At the GGA-PBEsol level, a Cd substitutional on Al (Cd_Al) (12-fold site) in G-phase Ti6Ni7Al16 (sublattice concentration 1/16) shows a substitution energy of 1.60 eV.

According to GAM, a Pb substitutional on In (Pb_In) (next to 4 P) in In3Al3P5Sb in Pm (sublattice concentration 1/6) (remark: doubtful: it includes the strain energy of another functional's geometry) has a substitution energy of 1.42 eV.

At the AM05 level, Sn substituting for Ag in orthorhombic AgCNS in Pnnm (1 in 8) (remark: doubtful: it includes the strain energy of another functional's geometry) shows a substitution energy of 1.03 eV.

According to PET-OMAD-S (machine-learned potential), an Au substitutional on Ag (Au_Ag) in Ag2HgSe2 in P-1 (sublattice concentration 1/14) has a substitution energy of 0.02 eV.